Relaxed structures from a DFT study of interstitial N at the perfect basal screw dislocation in GaN (P63mc)

They can include metastable forms and reference structures, such as a clean host or a free molecule. Learned potentials proposed many of the starting structures, and made any amorphous part.

The defect in the perfect supercell (Ga288N289, charge -1), relaxed in r2SCAN:
577
Lattice="16.5425 -15.5511 0 16.5425 15.5511 0 0 0 12.7345" pbc="T T T"
N 18.393 -13.564 0.042
Ga 14.687 -12.946 0.02
N 14.695 -10.995 0.014
N 20.227 -11.001 0.007
Ga 12.858 -10.365 0.007
Ga 18.38 -10.384 0.003
N 12.862 -8.412 0.005
N 18.381 -8.424 0.005
N 23.898 -8.416 0.004
Ga 9.186 -7.775 0.004
Ga 14.703 -7.783 0.004
Ga 20.219 -7.785 0.004
N 9.189 -5.824 0.003
N 14.704 -5.828 0.004
N 20.218 -5.829 0.004
N 25.733 -5.825 0.005
Ga 7.349 -5.182 0.001
Ga 12.866 -5.189 0.003
Ga 18.381 -5.192 0.004
Ga 23.895 -5.188 0.004
N 7.356 -3.231 0
N 12.87 -3.236 0.002
N 18.38 -3.238 0.004
N 23.89 -3.235 0.005
N 29.397 -3.232 0.008
Ga 9.191 -2.593 0.001
Ga 14.706 -2.599 0.003
Ga 20.217 -2.599 0.004
Ga 25.729 -2.595 0.005
N 9.206 -0.64 0.001
N 14.71 -0.645 0.003
N 20.216 -0.646 0.004
N 25.716 -0.642 0.009
N 31.194 -0.637 0.029
Ga 12.873 -0.005 0.002
Ga 18.38 -0.007 0.004
Ga 23.883 -0.004 0.006
Ga 29.368 -0.001 0.018
N 12.871 1.948 0.003
N 18.38 1.946 0.004
N 23.886 1.95 0.005
N 7.361 1.953 0.004
N 29.39 1.957 0.009
Ga 3.696 2.596 0.009
Ga 9.196 2.589 0.002
Ga 14.708 2.587 0.003
Ga 20.216 2.587 0.004
Ga 25.723 2.591 0.006
N 9.197 4.543 0.004
N 14.707 4.538 0.004
N 20.218 4.538 0.004
N 25.727 4.545 0.005
Ga 7.357 5.181 0.002
Ga 12.869 5.179 0.004
Ga 18.38 5.179 0.004
Ga 23.889 5.183 0.004
N 12.865 7.129 0.005
N 18.38 7.127 0.005
N 23.891 7.135 0.003
Ga 9.194 7.774 0.004
Ga 14.704 7.766 0.008
Ga 20.218 7.772 0.002
N 14.698 9.709 0.016
N 20.222 9.717 0.002
Ga 12.868 10.367 0.005
Ga 18.378 10.354 0.008
N 18.374 12.279 0.018
N 3.823 -0.63 0.085
Ga 1.987 0.047 0.15
N 15.62 -13.59 1.601
Ga 17.457 -12.944 1.613
N 11.94 -11.005 1.599
N 17.457 -10.993 1.605
Ga 15.619 -10.364 1.603
Ga 21.144 -10.368 1.598
N 10.106 -8.415 1.595
N 15.622 -8.411 1.599
N 21.141 -8.414 1.597
Ga 11.944 -7.777 1.597
Ga 17.463 -7.783 1.596
Ga 22.979 -7.778 1.596
N 6.434 -5.825 1.594
N 11.947 -5.824 1.596
N 17.462 -5.828 1.596
N 22.976 -5.825 1.596
Ga 10.108 -5.186 1.594
Ga 15.624 -5.191 1.595
Ga 21.138 -5.19 1.596
Ga 26.653 -5.185 1.597
N 4.601 -3.234 1.591
N 10.115 -3.233 1.592
N 15.625 -3.237 1.595
N 21.135 -3.236 1.596
N 26.645 -3.233 1.598
Ga 6.436 -2.594 1.594
Ga 11.951 -2.596 1.594
Ga 17.462 -2.599 1.595
Ga 22.973 -2.597 1.597
Ga 28.486 -2.594 1.598
N 0.92 -0.635 1.618
N 6.5 -0.642 1.617
N 11.96 -0.643 1.594
N 17.463 -0.646 1.595
N 22.967 -0.644 1.597
N 28.463 -0.641 1.609
Ga 4.68 0.01 1.64
Ga 10.122 -0.003 1.592
Ga 15.627 -0.006 1.594
Ga 21.132 -0.005 1.596
Ga 26.634 -0.002 1.602
Ga 32.167 0.003 1.588
N 15.626 1.947 1.595
N 21.133 1.947 1.596
N 4.62 1.968 1.609
N 10.119 1.951 1.594
N 26.639 1.953 1.598
Ga 6.452 2.598 1.599
Ga 11.954 2.589 1.595
Ga 17.462 2.586 1.595
Ga 22.97 2.589 1.596
Ga 28.478 2.592 1.602
N 11.952 4.541 1.597
N 17.463 4.537 1.596
N 22.972 4.541 1.596
N 6.443 4.551 1.597
Ga 10.115 5.183 1.595
Ga 15.625 5.177 1.597
Ga 21.135 5.181 1.596
Ga 26.646 5.183 1.597
N 10.112 7.136 1.596
N 15.623 7.125 1.599
N 21.137 7.13 1.596
Ga 11.951 7.775 1.596
Ga 17.46 7.768 1.598
Ga 22.972 7.776 1.595
N 11.946 9.727 1.599
N 17.456 9.711 1.602
Ga 15.624 10.368 1.596
Ga 21.135 10.372 1.591
N 15.62 12.322 1.6
Ga 17.466 12.956 1.582
N 18.389 -13.591 3.193
Ga 14.701 -12.963 3.195
N 14.7 -11.007 3.192
N 20.222 -10.999 3.19
Ga 12.863 -10.371 3.19
Ga 18.383 -10.364 3.193
N 12.864 -8.416 3.188
N 18.382 -8.411 3.19
N 23.899 -8.413 3.189
Ga 9.188 -7.777 3.187
Ga 14.703 -7.779 3.19
Ga 20.221 -7.778 3.189
N 9.192 -5.825 3.187
N 14.705 -5.825 3.189
N 20.219 -5.825 3.188
N 25.733 -5.823 3.189
Ga 7.352 -5.185 3.185
Ga 12.866 -5.188 3.187
Ga 18.38 -5.191 3.188
Ga 23.895 -5.187 3.188
N 7.364 -3.235 3.185
N 12.871 -3.235 3.186
N 18.379 -3.237 3.188
N 23.89 -3.234 3.189
N 29.407 -3.23 3.19
Ga 3.682 -2.591 3.179
Ga 9.198 -2.595 3.186
Ga 14.707 -2.598 3.187
Ga 20.216 -2.599 3.187
Ga 25.73 -2.594 3.19
N 3.696 -0.634 3.191
N 9.226 -0.642 3.192
N 14.712 -0.645 3.186
N 20.213 -0.646 3.187
N 25.719 -0.642 3.192
N 31.243 -0.634 3.185
Ga 1.85 0.002 3.194
Ga 7.395 0.001 3.197
Ga 12.876 -0.004 3.185
Ga 18.378 -0.006 3.187
Ga 23.885 -0.004 3.189
Ga 29.406 -0.003 3.188
N 12.873 1.949 3.187
N 18.379 1.946 3.187
N 23.887 1.95 3.188
N 7.373 1.957 3.19
N 29.403 1.953 3.189
Ga 3.685 2.596 3.19
Ga 9.205 2.594 3.188
Ga 14.709 2.588 3.187
Ga 20.215 2.588 3.187
Ga 25.725 2.59 3.19
N 9.199 4.547 3.188
N 14.707 4.539 3.189
N 20.217 4.539 3.187
N 25.727 4.543 3.189
Ga 7.361 5.185 3.189
Ga 12.871 5.183 3.187
Ga 18.38 5.18 3.188
Ga 23.89 5.183 3.187
N 12.869 7.135 3.188
N 18.381 7.128 3.189
N 23.893 7.134 3.186
Ga 9.195 7.775 3.188
Ga 14.707 7.777 3.189
Ga 20.217 7.775 3.186
N 14.704 9.728 3.191
N 20.219 9.724 3.185
Ga 12.869 10.369 3.189
Ga 18.381 10.369 3.184
N 18.385 12.32 3.184
Ga 14.707 12.963 3.189
N 15.625 -13.598 4.783
Ga 17.465 -12.958 4.782
N 11.942 -11.008 4.781
N 17.461 -11.002 4.781
Ga 15.621 -10.373 4.784
Ga 21.143 -10.367 4.78
N 10.108 -8.416 4.779
N 15.622 -8.417 4.781
N 21.141 -8.413 4.78
Ga 11.946 -7.779 4.78
Ga 17.461 -7.781 4.783
Ga 22.979 -7.777 4.78
N 6.435 -5.826 4.777
N 11.949 -5.826 4.779
N 17.461 -5.827 4.781
N 22.976 -5.824 4.78
Ga 10.111 -5.187 4.778
Ga 15.623 -5.19 4.781
Ga 21.137 -5.189 4.781
Ga 26.654 -5.184 4.781
N 4.606 -3.233 4.771
N 10.119 -3.235 4.777
N 15.625 -3.236 4.779
N 21.134 -3.236 4.78
N 26.649 -3.231 4.78
Ga 6.441 -2.593 4.775
Ga 11.954 -2.596 4.779
Ga 17.462 -2.599 4.78
Ga 22.971 -2.597 4.78
Ga 28.491 -2.591 4.783
N 0.922 -0.64 4.754
N 6.462 -0.638 4.773
N 11.969 -0.644 4.779
N 17.463 -0.646 4.779
N 22.962 -0.644 4.777
N 28.482 -0.638 4.778
Ga 4.621 0.001 4.77
Ga 10.136 -0.001 4.779
Ga 15.626 -0.006 4.779
Ga 21.129 -0.005 4.778
Ga 26.646 -0.003 4.779
Ga 32.169 -0.005 4.781
N 15.625 1.946 4.779
N 21.131 1.947 4.779
N 4.611 1.958 4.777
N 10.124 1.953 4.779
N 26.645 1.952 4.78
Ga 6.446 2.594 4.778
Ga 11.958 2.591 4.779
Ga 17.462 2.587 4.779
Ga 22.968 2.59 4.779
Ga 28.486 2.587 4.782
N 6.441 4.549 4.779
N 11.955 4.544 4.78
N 17.462 4.538 4.779
N 22.971 4.542 4.779
Ga 10.117 5.185 4.78
Ga 15.625 5.183 4.78
Ga 21.134 5.182 4.778
Ga 26.648 5.182 4.78
N 10.114 7.137 4.78
N 15.624 7.134 4.781
N 21.137 7.132 4.777
Ga 11.952 7.777 4.781
Ga 17.463 7.776 4.779
Ga 22.973 7.775 4.778
N 11.949 9.729 4.782
N 17.462 9.725 4.777
Ga 15.626 10.372 4.782
Ga 21.137 10.368 4.776
N 15.624 12.323 4.782
Ga 17.468 12.96 4.775
N 3.706 -0.638 6.34
Ga 1.864 0.002 6.323
N 18.393 -13.589 6.363
Ga 14.706 -12.973 6.38
N 14.701 -11.013 6.374
N 20.223 -11.001 6.37
Ga 12.865 -10.372 6.372
Ga 18.381 -10.375 6.376
N 12.865 -8.417 6.372
N 18.381 -8.418 6.373
N 23.899 -8.414 6.372
Ga 9.187 -7.777 6.37
Ga 14.704 -7.782 6.373
Ga 20.22 -7.782 6.373
N 9.193 -5.826 6.37
N 14.705 -5.827 6.372
N 20.218 -5.828 6.372
N 25.732 -5.824 6.372
Ga 7.353 -5.185 6.368
Ga 12.867 -5.189 6.372
Ga 18.38 -5.192 6.373
Ga 23.895 -5.188 6.372
N 7.365 -3.234 6.364
N 12.871 -3.236 6.372
N 18.379 -3.238 6.372
N 23.889 -3.235 6.371
N 29.408 -3.229 6.374
Ga 3.683 -2.592 6.365
Ga 9.198 -2.595 6.368
Ga 14.707 -2.598 6.372
Ga 20.217 -2.599 6.372
Ga 25.728 -2.595 6.371
N 9.22 -0.641 6.364
N 14.712 -0.645 6.372
N 20.214 -0.646 6.371
N 25.708 -0.643 6.359
N 31.246 -0.634 6.37
Ga 7.386 0.001 6.358
Ga 12.877 -0.004 6.373
Ga 18.379 -0.006 6.371
Ga 23.879 -0.003 6.366
Ga 29.409 -0.006 6.373
N 12.873 1.949 6.372
N 18.379 1.946 6.371
N 7.369 1.956 6.367
N 23.884 1.95 6.369
N 29.403 1.952 6.374
Ga 3.686 2.594 6.367
Ga 9.202 2.593 6.37
Ga 14.709 2.588 6.371
Ga 20.215 2.588 6.371
Ga 25.722 2.592 6.368
N 9.198 4.546 6.371
N 14.708 4.539 6.371
N 20.217 4.539 6.37
N 25.726 4.544 6.37
Ga 7.359 5.184 6.371
Ga 12.872 5.184 6.372
Ga 18.38 5.18 6.37
Ga 23.89 5.183 6.37
N 12.87 7.135 6.372
N 18.381 7.129 6.369
N 23.893 7.134 6.37
Ga 9.194 7.775 6.372
Ga 14.709 7.779 6.373
Ga 20.218 7.775 6.37
N 14.707 9.73 6.374
N 20.221 9.723 6.367
Ga 12.871 10.37 6.374
Ga 18.382 10.37 6.369
N 18.389 12.315 6.358
Ga 14.71 12.966 6.381
N 4.611 -3.238 7.949
N 0.953 -0.635 7.857
N 6.486 -0.64 7.937
N 28.432 -0.643 7.93
Ga 4.651 0.003 7.915
Ga 26.616 0 7.949
N 15.623 -13.606 7.972
Ga 17.464 -12.979 7.965
N 11.939 -11.003 7.962
N 17.461 -11.015 7.964
Ga 15.624 -10.377 7.964
Ga 21.14 -10.375 7.965
N 10.106 -8.415 7.963
N 15.623 -8.42 7.964
N 21.14 -8.419 7.965
Ga 11.945 -7.779 7.963
Ga 17.462 -7.787 7.967
Ga 22.978 -7.781 7.964
N 6.437 -5.826 7.96
N 11.947 -5.826 7.963
N 17.462 -5.831 7.965
N 22.975 -5.827 7.964
Ga 10.108 -5.186 7.962
Ga 15.624 -5.192 7.965
Ga 21.137 -5.191 7.964
Ga 26.653 -5.186 7.964
N 10.114 -3.234 7.962
N 15.625 -3.238 7.964
N 21.135 -3.237 7.963
N 26.643 -3.235 7.962
Ga 6.44 -2.592 7.955
Ga 11.95 -2.596 7.963
Ga 17.462 -2.6 7.964
Ga 22.972 -2.597 7.963
Ga 28.486 -2.594 7.965
N 11.959 -0.643 7.963
N 17.463 -0.646 7.963
N 22.966 -0.643 7.962
Ga 10.12 -0.003 7.962
Ga 15.627 -0.006 7.964
Ga 21.131 -0.005 7.963
Ga 32.188 -0.024 7.989
N 15.626 1.947 7.963
N 21.133 1.947 7.962
N 4.612 1.962 7.95
N 10.118 1.951 7.963
N 26.635 1.954 7.96
Ga 6.444 2.593 7.959
Ga 11.954 2.589 7.963
Ga 17.462 2.587 7.963
Ga 22.97 2.589 7.962
Ga 28.475 2.595 7.958
N 6.441 4.548 7.962
N 11.953 4.542 7.962
N 17.463 4.537 7.962
N 22.972 4.541 7.963
Ga 10.115 5.183 7.964
Ga 15.626 5.179 7.963
Ga 21.135 5.181 7.962
Ga 26.645 5.184 7.962
N 10.112 7.135 7.964
N 15.624 7.127 7.962
N 21.138 7.13 7.96
Ga 11.951 7.776 7.964
Ga 17.461 7.771 7.96
Ga 22.973 7.775 7.962
N 11.947 9.726 7.963
N 17.46 9.715 7.955
Ga 15.628 10.377 7.97
Ga 21.139 10.369 7.96
N 15.627 12.327 7.973
Ga 17.471 12.977 7.961
Ga 14.688 -12.959 9.549
Ga 3.679 -2.573 9.544
N 3.781 -0.637 9.466
N 31.095 -0.633 9.484
Ga 1.886 -0.019 9.497
Ga 29.319 0.008 9.521
Ga 18.387 10.355 9.544
N 18.407 12.282 9.513
N 18.384 -13.612 9.554
N 14.696 -11.004 9.554
N 20.222 -11.015 9.555
Ga 12.86 -10.37 9.555
Ga 18.379 -10.389 9.561
N 12.863 -8.415 9.556
N 18.381 -8.428 9.558
N 23.898 -8.417 9.556
Ga 9.186 -7.775 9.554
Ga 14.704 -7.786 9.557
Ga 20.218 -7.786 9.556
N 9.189 -5.823 9.554
N 14.704 -5.83 9.556
N 20.218 -5.83 9.556
N 25.732 -5.826 9.556
Ga 7.349 -5.182 9.553
Ga 12.866 -5.19 9.555
Ga 18.38 -5.193 9.556
Ga 23.895 -5.188 9.555
N 7.355 -3.231 9.552
N 12.87 -3.236 9.554
N 18.38 -3.238 9.555
N 23.889 -3.235 9.555
N 29.401 -3.235 9.555
Ga 9.191 -2.593 9.553
Ga 14.706 -2.599 9.555
Ga 20.217 -2.599 9.555
Ga 25.729 -2.595 9.554
N 9.205 -0.641 9.552
N 14.71 -0.645 9.555
N 20.216 -0.646 9.555
N 25.715 -0.641 9.553
Ga 7.361 -0.005 9.55
Ga 12.873 -0.005 9.555
Ga 18.38 -0.006 9.555
Ga 23.882 -0.004 9.554
N 12.872 1.948 9.554
N 18.38 1.946 9.555
N 23.885 1.95 9.554
N 7.361 1.952 9.552
N 29.38 1.965 9.552
Ga 3.68 2.572 9.553
Ga 9.195 2.588 9.554
Ga 14.708 2.587 9.555
Ga 20.216 2.587 9.555
Ga 25.723 2.591 9.554
N 9.196 4.543 9.555
N 14.707 4.538 9.555
N 20.218 4.538 9.554
N 25.727 4.545 9.555
Ga 7.357 5.179 9.556
Ga 12.87 5.18 9.555
Ga 18.381 5.179 9.554
Ga 23.89 5.183 9.555
N 12.866 7.13 9.555
N 18.382 7.127 9.552
N 23.891 7.135 9.555
Ga 9.193 7.773 9.556
Ga 14.706 7.77 9.553
Ga 20.22 7.771 9.554
N 14.701 9.714 9.55
N 20.227 9.715 9.551
Ga 12.87 10.37 9.556
Ga 14.715 12.978 9.577
N 16.916 14.741 10.545
N 11.939 -11.002 11.149
Ga 15.624 -10.384 11.149
Ga 21.141 -10.375 11.144
N 10.105 -8.414 11.146
N 15.623 -8.424 11.148
N 21.14 -8.419 11.146
Ga 11.943 -7.777 11.147
Ga 17.461 -7.787 11.148
Ga 22.977 -7.78 11.147
N 6.431 -5.822 11.145
N 11.946 -5.825 11.146
N 17.461 -5.831 11.147
N 22.976 -5.826 11.147
Ga 10.107 -5.185 11.146
Ga 15.624 -5.192 11.147
Ga 21.137 -5.192 11.147
Ga 26.654 -5.185 11.147
N 4.591 -3.224 11.145
N 10.113 -3.233 11.145
N 15.625 -3.238 11.146
N 21.135 -3.238 11.147
N 26.644 -3.233 11.147
Ga 6.426 -2.586 11.144
Ga 11.949 -2.596 11.145
Ga 17.462 -2.6 11.147
Ga 22.973 -2.597 11.147
Ga 28.487 -2.593 11.145
N 6.451 -0.636 11.141
N 11.957 -0.643 11.145
N 17.463 -0.646 11.146
N 22.967 -0.644 11.147
N 28.456 -0.636 11.15
Ga 4.58 -0.021 11.133
Ga 10.118 -0.004 11.144
Ga 15.626 -0.006 11.146
Ga 21.132 -0.005 11.147
Ga 26.628 -0.002 11.149
Ga 31.953 0.042 11.109
N 4.597 1.947 11.148
N 15.626 1.946 11.146
N 21.133 1.947 11.146
N 10.117 1.95 11.145
N 26.636 1.953 11.148
Ga 6.434 2.58 11.145
Ga 11.952 2.588 11.146
Ga 17.462 2.586 11.146
Ga 22.97 2.589 11.147
Ga 28.476 2.594 11.149
N 6.438 4.54 11.146
N 11.951 4.54 11.146
N 17.463 4.537 11.146
N 22.973 4.54 11.146
Ga 10.114 5.181 11.146
Ga 15.625 5.179 11.147
Ga 21.135 5.179 11.146
Ga 26.645 5.184 11.147
N 10.112 7.134 11.147
N 15.623 7.128 11.147
N 21.137 7.128 11.146
Ga 11.951 7.774 11.147
Ga 17.462 7.77 11.145
Ga 22.971 7.778 11.146
N 11.947 9.724 11.148
N 17.462 9.713 11.142
Ga 21.13 10.377 11.145
Ga 17.479 12.936 11.098
N 15.584 -13.569 11.161
Ga 17.458 -13.011 11.155
N 17.459 -11.033 11.151
Ga 15.615 10.347 11.152
N 15.597 12.266 11.164
N 1.733 -0.783 11.285
Ga 3.653 -2.569 12.731
Ga 7.362 -0.004 12.733
Ga 14.706 12.954 12.732
